hexagonal Mo₃NaSe₃ in P6₃/m by DFT-r2SCAN → mean Bader basin volume V_Bader of Na 10.6 Å3, mean Bader basin volume V_Bader of Mo 14.6 Å3, mean Bader basin volume V_Bader of Se 31.7 Å3
Sc12Co6Ag in Im-3 by DFT-r2SCAN → mean Bader basin volume V_Bader of Sc 13.9 Å3, mean Bader basin volume V_Bader of Co 23.8 Å3, mean Bader basin volume V_Bader of Ag 37.6 Å3
monoclinic SiO₂ in Cm by DFT-r2SCAN → mean Bader basin volume V_Bader of Si 2.7 Å3, mean Bader basin volume V_Bader of O 18.3 Å3
hexagonal ordered Ti₅Ge₁.₅Si₁.₅ in P6̄2m by DFT-r2SCAN → mean Bader basin volume V_Bader of Ti 11.7 Å3, mean Bader basin volume V_Bader of Ge 22.3 Å3, mean Bader basin volume V_Bader of Si 22.4 Å3
monoclinic C₈H₂₄Cl₂S₂Sb₂Sn in P2₁/c by r2SCAN+rVV10 → mean Bader basin volume V_Bader of Sn 14.8 Å3, mean Bader basin volume V_Bader of C 13.0 Å3, mean Bader basin volume V_Bader of Sb 18.0 Å3, mean Bader basin volume V_Bader of H 6.4 Å3, mean Bader basin volume V_Bader of S 33.0 Å3, mean Bader basin volume V_Bader of Cl 31.7 Å3
orthorhombic SnLa₂Sb in Cmcm by r2SCAN+rVV10 → mean Bader basin volume V_Bader of La 25.5 Å3, mean Bader basin volume V_Bader of Sn 38.3 Å3, mean Bader basin volume V_Bader of Sb 44.8 Å3
orthorhombic Al₃Au₂IrZr₂Hf in Amm2 by DFT-r2SCAN → mean Bader basin volume V_Bader of Hf 14.2 Å3, mean Bader basin volume V_Bader of Zr 14.3 Å3, mean Bader basin volume V_Bader of Ir 34.5 Å3, mean Bader basin volume V_Bader of Au 30.5 Å3, mean Bader basin volume V_Bader of Al 8.0 Å3
tetragonal Mg₅YLa₄ in P4/mmm by DFT-r2SCAN → mean Bader basin volume V_Bader of La 32.8 Å3, mean Bader basin volume V_Bader of Y 24.8 Å3, mean Bader basin volume V_Bader of Mg 30.2 Å3
trigonal V₄CNS₂ in P3̄m1 by DFT-r2SCAN → mean Bader basin volume V_Bader of V 8.6 Å3, mean Bader basin volume V_Bader of C 11.2 Å3, mean Bader basin volume V_Bader of N 10.7 Å3, mean Bader basin volume V_Bader of S 18.0 Å3
tetragonal InRh₅Nb₄ in P4/mmm by DFT-r2SCAN → mean Bader basin volume V_Bader of Nb 13.6 Å3, mean Bader basin volume V_Bader of Rh 17.8 Å3, mean Bader basin volume V_Bader of In 15.0 Å3
tetragonal Pt₄IrMg₅ in P4/mmm by DFT-r2SCAN → mean Bader basin volume V_Bader of Mg 5.0 Å3, mean Bader basin volume V_Bader of Ir 25.4 Å3, mean Bader basin volume V_Bader of Pt 25.6 Å3
orthorhombic Zn₃CaBa₂ in Cmmm by DFT-r2SCAN → mean Bader basin volume V_Bader of Ba 30.6 Å3, mean Bader basin volume V_Bader of Ca 16.5 Å3, mean Bader basin volume V_Bader of Zn 35.1 Å3